Computed values

| Crystal | Space group | Functional | Result |
|---|---|---|---|
| CsNaTiO<sub>3</sub> | Cmcm, no. 63 | DFT (r2SCAN) | net moment 0.00 μB/atom |
| La₄URu₂ | C2/c | DFT (r2SCAN) | volume 28.8 Å³/atom |
| Sr2ZnN2 | I4/mmm | r2SCAN+rVV10 | density 4.76 g/cm³; energy above competing phases -146 meV/atom; cohesive energy 3.80 eV/atom |
| La<sub>3</sub>AlBr<sub>3</sub> | Pm-3m, no. 221 | r2SCAN+rVV10 | volume 33.1 Å³/atom |